DFT (PBEsol) gives a S-on-O substitution (S_O) (site 2 of 3) in CsLi2H3O3 (P2_1/m) (substituted fraction x = 1/12) a substitution energy E_sub of 2.18 eV.
r²SCAN+SOC predicts that a Li-on-Mg substitution (Li_Mg) in CaMgScIn (F-43m) (substituted fraction x = 1/8) (remark: doubtful: it includes the strain energy of another functional's geometry) has a substitution energy E_sub of -0.01 eV.
DFT (r2SCAN) predicts that a Ni-on-Cr substitution (Ni_Cr) in W3Cr (Fm-3m) (substituted fraction x = 1/8) (remark: doubtful) has a substitution energy E_sub of 0.62 eV.
SCAN gives a Co-on-Zn substitution (Co_Zn) in ilmenite-type zinc metatitanate (R-3) (substituted fraction x = 1/8) (remark: doubtful: it includes the strain energy of another functional's geometry) a substitution energy E_sub of 0.75 eV.
hybrid DFT (HSE06) predicts that a Pt-on-Pd substitution (Pt_Pd) (site 3 of 4) in Pd2BiO4 (P-1) (substituted fraction x = 1/8) has a substitution energy E_sub of 0.32 eV.
DFT (PBEsol) gives a Bi-on-Sb substitution (Bi_Sb) in Sr4SbTe3 (Pm-3m) (substituted fraction x = 1/4) a substitution energy E_sub of 0.21 eV.
DFT (LDA) predicts that Se substituting for O in CuRh2O4 (I41/amd) (1 in 16) (remark: doubtful: it includes the strain energy of another functional's geometry) has a substitution energy E_sub of 2.69 eV.
SevenNet-l3i5+D3(BJ) (machine-learned potential) predicts that a Sn-on-Zn substitution (Sn_Zn) in stannite-type copper zinc germanium selenide (substituted fraction x = 1/4) has a substitution energy E_sub of 1.08 eV.
PET-OMat-S+D3(BJ) (machine-learned potential) predicts that a Mn-on-Pd substitution (Mn_Pd) (10-fold site) in a sheet of Pd5SnSe2 (substituted fraction x = 1/20) has a substitution energy E_sub of -0.17 eV.
DFT (PBEsol) gives a Ca-on-Ba substitution (Ca_Ba) (site 2 of 2) in 6H-BaFeO3 (substituted fraction x = 1/6) a substitution energy E_sub of 0.50 eV.
hybrid DFT (HSE06) predicts that a La-on-Zr substitution (La_Zr) in zirconium monosulfide (ZrS) (P4/nmm) (substituted fraction x = 1/16) has a substitution energy E_sub of -0.45 eV.
DFT (LDA) predicts that a Sb-on-Cu substitution (Sb_Cu) in Cu3Sn (P6_3/mmc) (substituted fraction x = 1/18) (remark: doubtful: it includes the strain energy of another functional's geometry) has a substitution energy E_sub of 2.20 eV.
HSE06+D3(BJ) predicts that an As-on-Te substitution (As_Te) in Hf3S3Se2Te (P3m1) (substituted fraction x = 1/4) (remark: doubtful) has a substitution energy E_sub of 1.20 eV.
r²SCAN+D3(BJ)-ATM predicts that a H-on-O substitution (H_O) (2-fold site) in Rb3NaW2O8 (P-3m1) (substituted fraction x = 1/16) (remark: doubtful: it includes the strain energy of another functional's geometry) has a substitution energy E_sub of 5.18 eV.
PET-OMat-S (machine-learned potential) predicts that a Sn-on-Ge substitution (Sn_Ge) in scheelite-type zirconium germanate (substituted fraction x = 1/4) has a substitution energy E_sub of 0.67 eV.
TM predicts that I substituting for Te in Pd2BiTe3 (P-3m1) (1 in 18) (remark: doubtful: it includes the strain energy of another functional's geometry) has a substitution energy E_sub of 0.28 eV.
PET-MAD-S 1.6 (machine-learned potential) gives a Ti-on-Ta substitution (Ti_Ta) (site 3 of 3) in Ta5Mo3 (C2/m) (substituted fraction x = 1/15) a substitution energy E_sub of -0.03 eV.
r²SCAN+D3(BJ)-ATM predicts that a Be-on-Ge substitution (Be_Ge) in alpha-PbO2-type germanium dioxide (substituted fraction x = 1/16) has a substitution energy E_sub of 3.04 eV.
hybrid DFT (HSE06) predicts that Mg substituting for Ge in A15 V3Ge (Pm-3n) (1 in 8) has a substitution energy E_sub of 3.72 eV.
r²SCAN+SOC predicts that Na substituting for Sr in SrLa2Ag (P4mm) (1 in 8) has a substitution energy E_sub of 0.46 eV.
DFT (LDA) predicts that a Cu-on-Zn substitution (Cu_Zn) in Zn2Sn2PSb3 (C2) (substituted fraction x = 1/8) (remark: doubtful: it includes the strain energy of another functional's geometry) has a substitution energy E_sub of 0.47 eV.
optB86b-vdW predicts that a Cd-on-Cr substitution (Cd_Cr) (4-fold site) in Cr23C6 (Fm-3m) (substituted fraction x = 1/23) (remark: doubtful: it includes the strain energy of another functional's geometry) has a substitution energy E_sub of 1.92 eV.
PET-OMat-S (machine-learned potential) gives a Pb-on-Si substitution (Pb_Si) (4-fold site) in CaNiSi2 (C2/c) (substituted fraction x = 1/16) a substitution energy E_sub of 1.84 eV.
MACE-MPA-0 (machine-learned potential) gives a Na-on-Ge substitution (Na_Ge) in rhombohedral germanium telluride (substituted fraction x = 1/16) a substitution energy E_sub of -1.29 eV.
SOGGA predicts that a Mo-on-Ti substitution (Mo_Ti) in Hf2TiInN (P4/mmm) (substituted fraction x = 1/6) has a substitution energy E_sub of 1.17 eV.
hybrid DFT (HSE06) gives a Sb-on-Sn substitution (Sb_Sn) (next to 2 Ge and 2 Sn) in Sn2Ge3 (C2) (substituted fraction x = 1/12) a substitution energy E_sub of 0.62 eV.
DFT (r2SCAN) gives an In-on-Mg substitution (In_Mg) in Mg2LaPt2 (P2/m) (substituted fraction x = 1/12) a substitution energy E_sub of 0.03 eV.
MACE-MPA-0 (machine-learned potential) gives a P-on-Te substitution (P_Te) in Cs2PbTe2 (C2/c) (substituted fraction x = 1/12) a substitution energy E_sub of 1.69 eV.
DFT (r2SCAN) predicts that a K-on-Ag substitution (K_Ag) (8-fold site) in Ag2CuAsO4 (P1) (substituted fraction x = 1/10) has a substitution energy E_sub of -2.87 eV.
r²SCAN+rVV10 predicts that a Sb-on-Bi substitution (Sb_Bi) (site 1 of 2) in MnBi2GeS6 (R3) (substituted fraction x = 1/6) (remark: not the ground state; doubtful: it includes the strain energy of another functional's geometry) has a substitution energy E_sub of -0.44 eV.
hybrid DFT (HSE06) gives a Br-on-O substitution (Br_O) (site 2 of 4) in mcbirneyite (copper(II) orthovanadate) (substituted fraction x = 1/16) (remark: doubtful: it includes the strain energy of another functional's geometry) a substitution energy E_sub of 2.38 eV.
hybrid DFT (HSE06) predicts that Zn substituting for Ga in LaRu2Ga3 (P6/mmm) (1 in 18) has a substitution energy E_sub of 0.58 eV.